{"formula": "Hf2N2Po", "sg": "C2/c", "xc": "DFT-HSE06", "formation enthalpy [eV atom⁻¹]": -1.45}
{"formula": "Sc6Ni5", "sg": "Immm, no. 71", "case": "(100) face, treated as non-magnetic", "xc": "DFT-r2SCAN", "workfunction [eV]": 3.55}
{"formula": "NaTa3N4", "sg": "P63/mmc, no. 194", "xc": "DFT-r2SCAN", "remark": "the magnetic order is undecided", "maximum on-site magnetic moment [μ_B]": 0.15, "magnitude of the spin polarisation of the Fermi-level density of states [%]": 0.00, "E(lowest non-FM order) − E(FM) [meV per magnetic atom]": -2}
{"formula": "Sr4AcAsSe4", "sg": "P21/m, no. 11", "xc": "r²SCAN+rVV10", "volume [Å3/atom]": 31.1}
{"formula": "Y2MgCu2", "sg": "P4/mbm, no. 127", "case": "(101) face", "xc": "DFT-r2SCAN", "surface formation energy [J/m^2]": 1.23}
{"formula": "Cd9Te7Se2", "sg": "P-4m2, no. 115", "xc": "a learned potential, at 300 K with vibrations, on a structure that the potential relaxed and DFT didn't", "volume at room temperature from a machine-learned potential including vibrational effects [Å3/atom]": 32.76}
{"formula": "ZrNbNi3Si", "sg": "R3m, no. 160", "xc": "DFT-r2SCAN", "maximum on-site magnetic moment [μ_B]": 0.67, "Js [T]": 0.33, "magnitude of the spin polarisation of the Fermi-level density of states [%]": 34, "E(lowest non-FM order) − E(FM) [meV per magnetic atom]": 21}
{"formula": "SiTeS", "sg": "P21/c, no. 14", "xc": "an optimally tuned hybrid (PBE-based, with a spin-orbit correction)", "theoretical energy difference ΔEg between the smallest direct and fundamental band gaps using the optimally tuned (OT) hybrid [eV]": 0.09}